Formula, Symmetry, Method, ΔEf [eV/atom]
platinum palladium selenide Pt₂PdSe₆, P3̄1m, rVV10, -0.32